DFT results

Compound  Symmetry  System  Method  Result
monoclinic HfO2  P21/c  W on Hf's site next to a vacancy of O, charge -1, spin 3/2, on the O site with 3 Hf at a mean 2.08 Å, about C1 symmetry, nucleus: O with 2 Hf at 2.03 to 2.13 Å and 1 W at 2.07 Å, 2.07 Å from the atom with the most spin  HSE  ¹⁷O isotropic hyperfine coupling constant 1.42 MHz; ¹⁷O anisotropic hfi parameter (A∥ − a)/2 2.17 MHz; ¹⁷O quadrupole coupling constant -2.31 MHz; asymmetry parameter of the electric-field-gradient (EFG) tensor 0.54; spin density integrated over the atom's Voronoi cell 0.123 electrons; p-orbital spin population in the atom's PAW sphere 0.033 electrons
alpha-Al2O3  R-3c  Mo on Al's site, charge +2, spin 1/2, about C1 symmetry, nucleus: O with 3 Al at 1.89 to 2.05 Å and 1 Mo at 1.93 Å, 1.93 Å from the atom with the most spin  HSE  ¹⁷O isotropic hyperfine coupling constant -2.51 MHz; ¹⁷O anisotropic hfi parameter (A∥ − a)/2 -11.4 MHz; ¹⁷O quadrupole coupling constant 3.10 MHz; asymmetry parameter of the electric-field-gradient (EFG) tensor 0.81; spin density integrated over the atom's Voronoi cell 0.070 electrons; s-orbital spin population in the atom's PAW sphere 0.001 electrons